According to DFT (r2SCAN), triclinic YBi₇Ti₆O₂₄ [P1] has a bulk modulus B0 of 89 GPa.
According to DFT (r2SCAN), hexagonal YCo₄Ga [P6/mmm] has a V/N of 14.3 Å³/atom.
According to DFT (r2SCAN), tetragonal RuCuZn [P4/nmm] has a zz component of the Cu electric-field-gradient tensor in its principal axis system of 0.55 ×10²¹ V/m², a quadrupole asymmetry parameter for copper of 0.00, a magnitude of the Cu quadrupole coupling constant of 2.92 MHz, a highest-frequency Cu NQR line of 1.46 MHz, a zz component of the Zn electric-field-gradient tensor in its principal axis system of -0.65 ×10²¹ V/m² and a quadrupole asymmetry parameter for zinc of 0.00.
According to DFT (r2SCAN), rhombohedral Ni₃Sn₂ [R3̄m] has a colour parameter L* of 78, a CIE 1976 a* coordinate of 3, a b* coordinate in CIELAB colour space of 13 and a C* of 14.
According to r²SCAN+U, LiWP2O7 [P21] has a DOS effective mass md* of the conduction band of 0.32 m₀, an effective density of states in the conduction band at 300 K of 4.6e+18 cm⁻³, an energy difference from the first conduction band to the next with the same spin of 1.03 eV, an energy of the opposite-spin conduction band minimum above the CBM of 0.31 eV, a hole effective mass mh* of 14 m₀ and a valence band DOS mass of 11 m₀.
At the DFT (r2SCAN) level, orthorhombic YFe₄B₂ [Cmmm] shows a formation enthalpy of -0.17 eV per atom.
According to r²SCAN+U shifted to the HSE06 gap, cubic Cs₂NaMoF₆ [Fm3̄m] has a RI (long-wavelength limit) of 1.59, a high-frequency dielectric constant of 2.51, a refractive index at 589 nm of 1.60, a constringence of 65, a direct-transition absorption onset at α = 1 × 10⁴ cm⁻¹ of 7.79 eV and a calculated absorption edge offset above Eg of 3.29 eV.
At the DFT (r2SCAN) level, tetragonal Sc₃Cu₂ [P4/mbm] shows a minimum Cu–Cu interatomic distance of 2.65 Å and a NN Sc–Cu separation of 2.77 Å.
According to hybrid DFT (HSE06), monoclinic K₂CaCeO₄ [P2/m] has a calculated Eg (direct) of 4.12 eV and a calculated energy gap including spin-orbit interaction of 4.04 eV.
According to r²SCAN shifted to the HSE06 gap + spin-orbit coupling, orthorhombic Mg₆Bi₃Sb [Cmc2₁] has a na(589 nm) of 4.24, a refractive index n along [010] at λ = 589 nm of 4.20 and a refractive index at 589 nm for light polarized along c of 4.33.
At the DFT (r2SCAN) level, monoclinic SrMo₂H₈ [Cm] shows a formation enthalpy of -0.13 eV per atom.
At the r²SCAN+rVV10 shifted to the HSE06 gap level, rhombohedral Ca₂PI [R3̄m] shows a RI (long-wavelength limit) of 2.35, a high-frequency dielectric constant of 5.51, a refractive index at 589 nm of 2.55, a double refraction at long wavelengths of 0.006, a birefringence Δn at 589 nm of 0.045 and a direct-transition absorption onset at α = 1 × 10⁴ cm⁻¹ of 2.69 eV.